DFT results

| Compound | Symmetry | System | Method | Remark | Result |
|---|---|---|---|---|---|
| Ba₄N₂HI | R-3m | under uniaxial strain of +2.25% in the [0001] direction, other dimensions fixed | r2SCAN | without LO-TO splitting | highest zone-center phonon 679 cm-1 |
| LaLuTa2O8 | C2 | - | PBEsol | doubtful | electron effective mass 1.43 m_e |